Crystal & Symmetry & Theory & Maximum ρλ over the transport axes [×10⁻¹⁶ Ω m²] \\
\hline
ZnGa3Al2 & P-1 & DFT (r2SCAN) & 7.83 \\
tetragonal Sr-Pt-Ag-Ga compound Sr2Pt4AgGa3 & P-4m2 & DFT (r2SCAN) & 18.9 \\
rhombohedral Hf-Mo-Be compound HfMo2Be9 & R-3m & DFT (r2SCAN) & 59.2 \\
tetragonal Ca-Mg-Au compound CaMg3Au4 & P4/mmm & DFT (r2SCAN) & 11.4 \\
LaY2HfN4 & P2/m & DFT (r2SCAN) & 21.6 \\
rhombohedral TlAgO2 (thallium silver oxide) & R-3m & DFT (r2SCAN) & 147 \\
orthorhombic CaCuAs2 (calcium copper arsenide) & Pnma & DFT (r2SCAN) & 43.3 \\
CaPt2B & P6222 & DFT (r2SCAN) & 27.2 \\